DFT results

formula  space group  method  remark  formation energy from the elements [eV/atom]
Ti₂Ge  I4/mcm, no. 140  LDA  doubtful: it includes the strain energy of another functional's geometry  -0.63